formula; theory; remark; log10 of the rate constant for desorption in s⁻¹ at 200 °C; log10 of the rate constant for desorption in s⁻¹ at 300 °C; log10 of the rate constant for desorption in s⁻¹ at 400 °C
BHF₂/Mo(110); detailed balance with unit sticking on rev-vdW-DF2; this method missed its lab check on binding energies; 4.7; 6.8; 8.2
CO2 adsorbed on Ru(0001); detailed balance with unit sticking on optB88-vdW//rev-vdW-DF2; the same calculation in rev-vdW-DF2 missed its lab check on binding energies; 11.4; 12.2; 12.8
SiBr₂ adsorbed on the Si-terminated (101̄1) surface of hexagonal MoSi₂; detailed balance with unit sticking on optB88-vdW//rev-vdW-DF2; "the same calculation in rev-vdW-DF2 missed its lab check on binding energies; some starts fell apart, so it may be short-lived"; -7.8; -3.5; -0.5